Calculated properties

## Pd4Cd3 in R-3
r²SCAN results
ρ: 10.87 g/cc
mean distance to the closest neighbouring atom: 2.757 Å
cell parameter a: 12.04 Å
lattice parameter c: 5.569 Å
mean distance d_avg of the 14 nearest atoms from the Cd site: 2.974 Å

## HgPb2Sn2Te5 in R3m
PBEsol results
ρ: 7.949 g/cc
mean distance to the closest neighbouring atom: 3.121 Å
cell parameter a: 4.452 Å
lattice parameter c: 54.41 Å
mean distance d_avg of the 6 nearest atoms from the Hg site: 3.066 Å

## MgPb3Se2Te2 in Cmmm
r²SCAN results
ρ: 7.293 g/cc
mean distance to the closest neighbouring atom: 3.051 Å
cell parameter a: 8.780 Å
unit-cell edge length b: 12.59 Å
lattice parameter c: 4.362 Å
mean distance d_avg of the 6 nearest atoms from the Pb site: 3.157 Å

## Sr4CaCd in P4/mmm
r²SCAN results
ρ: 3.010 g/cc
mean distance to the closest neighbouring atom: 3.818 Å
cell parameter a: 4.133 Å
lattice parameter c: 16.25 Å
mean distance d_avg of the 8 nearest atoms from the Cd site: 3.503 Å

## Na2MnS2 in Ibam
PBEsol results
remark: not the ground state
ρ: 2.564 g/cc
mean distance to the closest neighbouring atom: 2.538 Å
cell parameter a: 6.530 Å
unit-cell edge length b: 11.06 Å
lattice parameter c: 5.919 Å
mean distance d_avg of the 4 nearest atoms from the Mn site: 2.389 Å

## InBiTe2 in C2/c
r²SCAN results
ρ: 6.910 g/cc
mean distance to the closest neighbouring atom: 2.943 Å
cell parameter a: 19.10 Å
unit-cell edge length b: 4.125 Å
lattice parameter c: 7.287 Å
cell angle beta (conventional cell): 104.2 degrees

## MnPt3Ni12 in P4/mmm
r²SCAN results
ρ: 11.89 g/cc
mean distance to the closest neighbouring atom: 2.537 Å
cell parameter a: 3.608 Å
lattice parameter c: 14.42 Å
mean distance d_avg of the 12 nearest atoms from the Pt site: 2.558 Å

## Mn2CrGaO6 in R3
PBEsol results
ρ: 5.601 g/cc
mean distance to the closest neighbouring atom: 1.943 Å
cell parameter a: 4.962 Å
lattice parameter c: 13.66 Å
mean distance d_avg of the 6 nearest atoms from the Mn site: 2.000 Å

## Na2CdGeSe2Te2 in Fmm2
r²SCAN results
ρ: 4.118 g/cc
mean distance to the closest neighbouring atom: 2.590 Å
cell parameter a: 8.418 Å
unit-cell edge length b: 8.824 Å
lattice parameter c: 13.99 Å
mean distance d_avg of the 4 nearest atoms from the Na site: 2.941 Å

## In3AlP2Bi2 in P1
PBEsol results
ρ: 5.991 g/cc
mean distance to the closest neighbouring atom: 2.580 Å
cell parameter a: 4.353 Å
unit-cell edge length b: 8.356 Å
lattice parameter c: 13.66 Å
mean distance d_avg of the 4 nearest atoms from the Bi site: 2.824 Å

## Ba2MgMnO6 in Fm-3m
r²SCAN results
ρ: 5.929 g/cc
mean distance to the closest neighbouring atom: 2.089 Å
cell parameter a: 7.958 Å
mean distance d_avg of the 6 nearest atoms from the Mg site: 2.099 Å

## BiVCl6 in R-3
r²SCAN results
ρ: 3.912 g/cc
mean distance to the closest neighbouring atom: 2.432 Å
cell parameter a: 6.333 Å
lattice parameter c: 17.33 Å
average first-shell bond length around the Cl site: 2.388 Å

## Ca4As2HBr in R-3m
r²SCAN results
ρ: 3.172 g/cc
mean distance to the closest neighbouring atom: 2.914 Å
cell parameter a: 4.303 Å
lattice parameter c: 38.30 Å
mean distance d_avg of the 6 nearest atoms from the As site: 2.883 Å

## Ag2SnCl6 in R-3
r²SCAN+D3(BJ) results
ρ: 4.208 g/cc
mean distance to the closest neighbouring atom: 2.497 Å
cell parameter a: 6.644 Å
lattice parameter c: 16.94 Å
mean distance d_avg of the 6 nearest atoms from the Sn site: 2.456 Å

## LiTiIrSn in F-43m
PBEsol results
ρ: 10.01 g/cc
mean distance to the closest neighbouring atom: 2.701 Å
cell parameter a: 6.238 Å
mean distance d_avg of the 8 nearest atoms from the Ir site: 2.701 Å

## TaMoIr6 in P-6m2
r²SCAN results
ρ: 20.24 g/cc
mean distance to the closest neighbouring atom: 2.721 Å
cell parameter a: 5.534 Å
lattice parameter c: 4.425 Å
mean distance d_avg of the 12 nearest atoms from the Mo site: 2.746 Å